Computed values

Σ5(210) cobalt bicrystal with two boron atoms at the interface
functional: VASP (PBEsol)
grain boundary energy: -0.566 J m-2
solute segregation energy: -1.75 eV per solute
grain boundary expansion: 0.475 Å

Σ7(213̄0) titanium bicrystal with Cl solute at the interface
functional: our DFT code (PBE)
grain boundary energy: 0.312 J m-2
solute segregation energy: -0.721 eV per solute
ΔE_seg of the most weakly bound solute: -0.721 eV
grain boundary expansion: 0.596 Å

Ru (101̄1) twin GB + B
functional: our DFT code (PBE)
grain boundary energy: 0.066 J m-2
interfacial work of separation: 4.69 J m-2
GB embrittlement potency: 1.30 eV per solute
ΔE_seg of the most weakly bound solute: -0.826 eV

Nb-doped Cu Σ5(310) grain boundary
functional: VASP (PBEsol)
grain boundary energy: -0.069 J m-2
solute segregation energy: -1.38 eV per solute
GB embrittlement potency: -1.10 eV per solute
ΔE_seg of the most weakly bound solute: -1.38 eV

Σ7(213̄0) titanium bicrystal with Ni solute at the interface
functional: VASP (PBEsol)
grain boundary energy: 0.162 J m-2
solute segregation energy: -0.853 eV per solute
ΔE_seg of the most weakly bound solute: -0.853 eV
grain boundary expansion: 0.230 Å

Σ5(210) aluminum bicrystal with two nickel atoms at the interface
functional: GGA-PBE
grain boundary energy: -0.342 J m-2
solute segregation energy: -1.00 eV per solute
ΔE_seg of the most weakly bound solute: -1.09 eV
grain boundary expansion: 0.719 Å

Σ5(310) symmetric tilt grain boundary of Co with segregated B and Ta
functional: our DFT code (PBE)
grain boundary energy: -0.867 J m-2
interfacial work of separation: 5.23 J m-2
grain boundary expansion: 1.09 Å

Σ5(210) silver bicrystal with two beryllium atoms at the interface
functional: GGA-PBE
grain boundary energy: -0.268 J m-2
interfacial work of separation: 1.70 J m-2
ΔE_seg of the most weakly bound solute: -1.05 eV
grain boundary expansion: 0.572 Å

Σ5(310) symmetric tilt grain boundary of Au with segregated Bi and S
functional: VASP (PBEsol)
grain boundary energy: -0.555 J m-2
interfacial work of separation: 0.854 J m-2
grain boundary expansion: 2.35 Å

Σ5(310) symmetric tilt grain boundary of Al with segregated Au and Mg
functional: our DFT code (PBE)
grain boundary energy: -0.181 J m-2
interfacial work of separation: 1.71 J m-2
solute segregation energy: -0.538 eV per solute

Y-doped Ag Σ5(310) grain boundary
functional: GGA-PBE
grain boundary energy: -0.177 J m-2
interfacial work of separation: 1.81 J m-2
ΔE_seg of the most weakly bound solute: -1.19 eV
grain boundary expansion: 1.19 Å

Ti Σ7(21-30) with two Be
functional: VASP (PBEsol)
grain boundary energy: 0.149 J m-2
interfacial work of separation: 3.96 J m-2
solute segregation energy: -0.440 eV per solute